compound & symmetry & case & functional & remark & result \\
\hline
SiO2/4H-SiC(11-20) interface & - & C atom (bonded to 4 Si at 1.88 Å; 3.1 Å from the defect's centre; 3.7 Å into the 4H-SiC from the interface) at a C vacancy (charge 0; 6.9 Å into the 4H-SiC from the interface) in a stack & PBEsol ΔSCF on HSE06 geometries & atoms' shifts narrowly missed their lab check; one small model of the interface & XPS binding-energy shift of C 1s from the same atom's defect-free value -0.12 eV; C 1s ΔBE, initial-state part (with defect minus without, same atom) -0.03 eV; final-state relaxation contribution to the C 1s BE shift vs. the same atom with no defect -0.09 eV \\
4H-CSi & P6_3mc & complex of Cl at the C position and B at the Si position, 4H polytype, charge +1, spin 1/2, on the hexagonal site of C and the quasi-cubic site of Si, about C1 symmetry, nucleus: B with 3 C at 1.64 to 1.65 Å, part of the defect, 3.96 Å from the atom with the most spin & PBEsol on HSE06 geometries & - & isotropic ¹¹B hyperfine coupling constant 3.94 MHz; A_dip(¹¹B) (A∥ = A_iso + 2A_dip) 2.47 MHz; ¹¹B nuclear quadrupole coupling eQV_zz/h 3.77 MHz; ∫(ρ↑ − ρ↓) dV over the atom's Voronoi cell 0.037 electrons \\
wurtzite CdS & - & Au at the Cd position & HSE & spin-orbit coupling matters here, and is left out; less sure for a partly filled d or f shell; a charge may not be stable; a lower state may be missing & E(2+/0) - E_VBM 0.21 eV; E_CBM - E(2+/0) 2.02 eV \\
amorphous InGaZnO_x (In/Ga/Zn molar ratio 3/2/1) & - & Zn atom (neighbours O at 1.90, 2.05 and 2.08 Å; H at 1.66 Å; nearest metal Zn at 2.81 Å; 1.66 Å from the defect) at an O vacancy holding one H (charge -1; as H on metal; the missing O was bonded to 1 In, 1 Ga and 1 Zn; nearest metals In at 1.9 Å, Ga at 2.0 Å, Zn at 2.4 Å, In at 2.5 Å and Ga at 3.0 Å) & r²SCAN & such values missed their lab check; a learned potential made the glass; it may ionize in a larger cell; metals trap two of the electrons, and in HSE06 such forms are almost never as stable as charge +1; includes a lasting rearrangement of the glass & ⁶⁷Zn NMR quadrupolar coupling parameter C_Q 29.5 MHz; quadrupolar asymmetry 0.46 \\